Simulation summary

KCu2NbS4 (potassium copper niobium sulfide) [Pma2], element: K, temperature: 800, vacancies: 2
functional: PET-MAD, by classical dynamics
remark: an upper limit
log10 of K's tracer diffusion coefficient (or its upper limit) at 800 K with 2% of its sites empty, in dynamics under a universal potential: -6.41 cm²/s
log10 of K's ionic conductivity (or its upper limit) at 800 K with 2% of its sites empty, in dynamics under a universal potential: -2.39 S/cm